First-principles data

Within HSE06 on r²SCAN geometries, the recoil ejection of Al from the surface of fluorinated (0001) surface of α-Al$_{2}$O$_{3}$ with 15.3 bridging F per nm² (T = 0 K, cell area A = 1.37 nm², outward recoil ⊥ surface, Al bound to 6 substrate O atoms, height −2.89 Å relative to the topmost atom) (remark: not checked against measurements) is found to have a frozen-atom removal energy (to take neutral Al far away with every atom frozen) of 18.43 eV.
The reaction Hf-O + H2S → Hf-SH + H-O of one molecule with one Hf-O bond in HfO$_{2}$ glass (one representative bond of length 2.28 Å between the attacked Hf (bound to 8 O) and the departing O (bound to 4 Hf, at 90°, 97° and 100° to the bond)) was studied in rev-vdW-DF2 on r²SCAN+rVV10 geometries (remark: the same calculation in r2SCAN+rVV10 missed its lab check on reaction energies; a learned potential made the glass; other bonds change too; the search is unsure in glasses with a metal; the molecule falls apart with no barrier; includes a lasting rearrangement of the glass), where its reaction energy (from the free gas and the empty glass, negative if favourable) equals 4.46 eV.
the decomposition of surface-bound NH$_{2}$NH to surface-bound NHNH and hydrogen adatom on Ir(100) was studied in rev-vdW-DF2 (remark: not checked against measurements), where its reaction energy (each species adsorbed separately) equals -0.85 eV.
Within RPBE//rev-vdW-DF2, HCOOH adsorbed on Rh(211) precovered with 1.7 (Cp) per nm² (1.78 nm² cell) (remark: the same calculation in rev-vdW-DF2 missed its lab check on clean surfaces; the search may have missed a lower arrangement of the layer; the clean surface's cell may differ in width) is found to have a change in adsorption energy from the clean surface (positive if weaker) of 0.21 eV.